DFT results

Crystal  Space group  Method  Result
CsAl(CN2)2  I-42d  r2SCAN meta-GGA  ρ 2.28 g/cc; E_compound − E_competing phases -19 meV atom⁻¹; cohesive energy 5.45 eV/atom
rhombohedral Ta9C5  R-3m  DFT (PBEsol)  ρ 15.12 g/cc; E_compound − E_competing phases 23 meV atom⁻¹; DOS at the Fermi level 0.29 per eV per atom
rhombohedral Pt3Si2  R-3c  r2SCAN meta-GGA  ρ 13.78 g/cc; cohesive energy 5.77 eV/atom; DOS at the Fermi level 0.428 per eV per atom
Y2Zr2O7  P-1  r2SCAN meta-GGA  ρ 5.37 g/cc; E_compound − E_competing phases 51 meV atom⁻¹; cohesive energy 7.37 eV/atom